Mn diffusion along the Σ3(111)[1-10] symmetric tilt GB in fcc Cu / RPBE (remark: the same calculation in r2SCAN missed its lab check) / vacancy-mediated migration barrier of substitutional Mn on Cu sites along [1-10], as an Mn–vacancy pair 0.62 eV / vacancy-mediated migration barrier of substitutional Mn on Cu sites along [11-2], as an Mn–vacancy pair 0.62 eV